Simulation summary

With rev-vdW-DF2//r²SCAN+rVV10, we obtain for MoF6 adsorbed on a full inhibitor layer of acetylacetone (enol) (bound by Hacac → C5H7O2* + ½ H2; 2.7 per nm²), less one molecule per cell, on bare (110) face of tungsten (in-plane cell area 1.48 nm²) (remark: not checked against measurements) a molecular adsorption energy (negative if bound) of -3.18 eV.
With HSE06-D3(BJ)//r²SCAN+rVV10, we obtain for tetraisopropoxohafnium adsorbed on amorphous SiO2 with 4.1 OH per nm² (1.45 nm² cell) (remark: not checked against measurements; one patch of a glass that a learned potential made; the slab has a lower form) a molecular adsorption energy (negative if bound) of -1.70 eV.
With rev-vdW-DF2//r²SCAN+rVV10, we obtain for isopropoxodimethylaluminium adsorbed on a full inhibitor layer of aniline (bound by aniline → C6H6N* + ½ H2; 1.9 per nm²), less one molecule per cell, on bare Ru(0001) (1.57 nm² cell) (remark: not checked against measurements) a molecular adsorption energy (negative if bound) of -2.04 eV.
With HSE06-D3(BJ)//r²SCAN+rVV10, we obtain for tricarbonyl(trimethylenemethane)ruthenium adsorbed on a full inhibitor layer of trichloro(propyl)silane (bound by Si(nPr)Cl3 + H* → SiC3H7Cl2* + HCl; 2.6 per nm²) on amorphous Si3N4 with 4.3×10¹⁴ cm⁻² NH2 and 4.3×10¹⁴ cm⁻² NH (in-plane cell area 1.16 nm²) (remark: not checked against measurements; one patch of a glass that a learned potential made; the slab has a lower form) a molecular adsorption energy (negative if bound) of -0.64 eV.